Calculated properties

Within rev-vdW-DF2, a neutral Ge monovacancy (next to 4 Pt) in Ti3Pt2NiGe3 in P3m1, No. 156 (relative to the pure elements, supercell of 36 atoms) (remark: doubtful: it includes the strain energy of another functional's geometry) is found to have a defect formation enthalpy ΔHf of 3.81 eV.
A neutral Zn monovacancy (site 2 of 7) in HgZn7SeTe7 in Pm, No. 6 (relative to the pure elements, supercell of 32 atoms) was studied in r2SCAN+D3(BJ), where its defect formation enthalpy ΔHf equals 2.41 eV.
Within rVV10, a neutral native S interstitial in ZrMo3S5Te3 in P3m1, No. 156 (relative to the pure elements, supercell of 36 atoms) (remark: doubtful: the cells may differ in a second way, such as a distortion that only some of them made, so their differences needn't come from the stated change) is found to have a defect formation enthalpy ΔHf of -0.19 eV.
Within DFT-HSE06, a neutral W-on-Nb antisite in TiNbWAl in F-43m, No. 216 (relative to the pure elements, supercell of 32 atoms) (remark: doubtful: it includes the strain energy of another functional's geometry) is found to have a defect formation enthalpy ΔHf of 0.66 eV.
Within DFT-r2SCAN, a neutral Gd monovacancy in CsGdS2 in P63/mmc, No. 194 (relative to the pure elements, supercell of 32 atoms) is found to have a defect formation enthalpy ΔHf of 10.46 eV.
Within MACE-MPA-0 (machine-learned potential), a neutral Cd monovacancy (next to 1 S and 3 Te) in Mg3Cd3S4Te2 in P3m1, No. 156 (relative to the pure elements, supercell of 48 atoms) is found to have a defect formation enthalpy ΔHf of 1.59 eV.
A neutral Ga monovacancy (12-fold site) in ScRhGa5 in P4/mmm, No. 123 (relative to the pure elements, supercell of 28 atoms) was studied in DFT (LDA) (remark: doubtful: it includes the strain energy of another functional's geometry), where its defect formation enthalpy ΔHf equals 1.37 eV.
A neutral Bi monovacancy (3-fold site) in Au3Bi5Sb in P31m, No. 157 (relative to the pure elements, supercell of 27 atoms) was studied in DFT-HSE06 (remark: doubtful: it includes the strain energy of another functional's geometry), where its defect formation enthalpy ΔHf equals 0.02 eV.